DFT results

When an ordered monolayer of the phosphonic acid C11H25O3P (R-PO(OH)2 → RPO3H* + H*, R = undecyl, H* on a surface anion) on bare Cu2O(111) surface (3.23 molecules per nm², 1 per cell) is calculated with rev-vdW-DF2 (remark: a non-stoichiometric surface may be more stable; includes a rearrangement of the surface), the number of gauche bonds in the tails is 0 per cell, the mean number of bonds to the surface is 1 per molecule and the bond length from the molecule's O to the surface's Cu is 1.85 Å. When an ordered monolayer of the thiol C12H23F3S (R-SH → RS* + ½ H2, R = 12,12,12-trifluorododecyl) on clean ruthenium (0001) surface (3.17 molecules per nm², 1 per cell) is calculated with rev-vdW-DF2, the number of gauche bonds in the tails is 0 per cell, the mean number of bonds to the surface is 2 per molecule and the mean bond length from the molecule's S to the surface's Ru is 2.37 Å. When an ordered monolayer of the thiol C11H22S (R-SH → RS* + H*, R = undec-10-enyl, H* on a surface anion) on bare (101) surface of anatase TiO2 (3.45 molecules per nm², 2 per cell) is calculated with rev-vdW-DF2 (remark: protons moved, so the layer isn't quite the equation's product), the number of gauche bonds in the tails is 0 per cell, the mean number of bonds to the surface is 1 per molecule and the mean bond length from the molecule's S to the surface's Ti is 2.77 Å. We ran rev-vdW-DF2 on an ordered monolayer of the silanetriol C11H26O3Si (O-H* + R-Si(OH)3 → O-Si(OH)2R* + H2O, R = undecyl) on (101) face of α-cristobalite (SiO2) bearing 4.9 single silanol groups per square nanometre (4.9 molecules per nm², 2 per cell) (remark: the silanes aren't cross-linked) and found that its number of gauche bonds in the tails is 0 per cell, its mean number of bonds to the surface is 1 per molecule and its mean bond length from the molecule's Si to the surface's O is 1.67 Å. We ran rev-vdW-DF2 on an ordered monolayer of the phosphonic acid C10H6F17O3P (R-PO(OH)2 → RPO3H* + H*, R = 1H,1H,2H,2H-perfluorodecyl, H* on a surface anion) on bare m-HfO2(001) surface (1.9 molecules per nm², 1 per cell) (remark: protons moved, so the layer isn't quite the equation's product; includes a rearrangement of the surface; the reference surface relaxed to a lower form) and found that its number of gauche bonds in the tails is 0 per cell, its mean number of bonds to the surface is 4 per molecule and its mean bond length from the molecule's O to the surface's Hf is 2.21 Å. When an ordered monolayer of the amine C4H11N (R-NH2 → RNH2*, R = butyl) on clean copper (100) surface (4.51 molecules per nm², 2 per cell) is calculated with rev-vdW-DF2 (remark: not every molecule is bonded to the surface), the number of gauche bonds in the tails is 0 per cell, the mean number of bonds to the surface is 0.5 per molecule and the bond length from the molecule's N to the surface's Cu is 2.10 Å. When an ordered monolayer of the phosphonic acid C12H27O3P (R-PO(OH)2 → RPO3H* + H*, R = dodecyl, H* on a surface anion) on bare m-WO3(001) surface (1.84 molecules per nm², 1 per cell) is calculated with rev-vdW-DF2 (remark: protons moved, so the layer isn't quite the equation's product), the number of gauche bonds in the tails is 0 per cell, the mean number of bonds to the surface is 1 per molecule and the bond length from the molecule's O to the surface's W is 2.12 Å. When an ordered monolayer of the alcohol C10H5F17O (R-OH → RO* + H*, R = 1H,1H,2H,2H-perfluorodecyl, H* on a surface anion) on bare (0001) surface of α-Al2O3 (3.41 molecules per nm², 2 per cell) is calculated with rev-vdW-DF2, the number of gauche bonds in the tails is 1 per cell, the mean number of bonds to the surface is 1.5 per molecule, the mean bond length from the molecule's O to the surface's Al is 1.73 Å and the bond length from the molecule's F to the surface's Al is 2.05 Å. We ran rev-vdW-DF2 on an ordered monolayer of the phosphonic acid C12H24F3O3P (R-PO(OH)2 → RPO3H* + ½ H2, R = 12,12,12-trifluorododecyl) on clean molybdenum (110) surface (4.09 molecules per nm², 2 per cell) and found that its number of gauche bonds in the tails is 0 per cell, its mean number of bonds to the surface is 3 per molecule and its mean bond length from the molecule's O to the surface's Mo is 2.26 Å. We ran rev-vdW-DF2 on an ordered monolayer of the sulfonic acid C4H10O3S (R-SO3H → RSO3* + ½ H2, R = butyl) on clean tungsten (110) surface (3.54 molecules per nm², 1 per cell) and found that its number of gauche bonds in the tails is 0 per cell, its mean number of bonds to the surface is 3 per molecule and its mean bond length from the molecule's O to the surface's W is 2.26 Å. When an ordered monolayer of the phosphonic acid C12H27O3P (R-PO(OH)2 → RPO3H* + ½ H2, R = dodecyl) on clean silver (111) surface (3.47 molecules per nm², 1 per cell) is calculated with rev-vdW-DF2, the number of gauche bonds in the tails is 0 per cell, the mean number of bonds to the surface is 3 per molecule and the mean bond length from the molecule's O to the surface's Ag is 2.40 Å.